Computed values

Formula & Symmetry & Case & Functional & Mean atomic volume [Å3/atom] \\
\hline
SiSSe & Ima2 & at 8 GPa & LDA & 19.2 \\